DFT results

1. TiN(111) with a monolayer of O occupying the next N sites and an H:O ratio of 1:3 in that layer, versus amorphous SiO2 with 4.1 OH per nm², initial uptake of HfCl4 after the inhibitor acetic acid (100 Pa; a layer with a one-molecule gap in each cell wherever it stays), precursor gas at 10 Pa: transition-state theory on rev-vdW-DF2//r²SCAN+rVV10 (no better than guessing on published processes) (remark: this method missed its lab check on sticking probabilities; first steps on ideal surfaces, not a film's selectivity; one patch of a glass that a learned potential made; the slab has a lower form; this approach missed its lab check on selectivity; uptake on SiO2 may be too low; uptake on oxidised TiN is rough) log₁₀ of the uptake selectivity ratio, oxidized TiN over SiO2, at 150 °C 1.4